Computed values

Crystal	Case	Method	Remark	Piezoelectrically stiffened longitudinal sound velocity along the c axis [km/s]
wurtzite GaN co-doped with Ca (8.33% of cation sites) and Ta (4.17% of cation sites)	fully relaxed, single Ga42Ca4Ta2N48 SQS	r2SCAN meta-GGA	not checked against measurements	7.31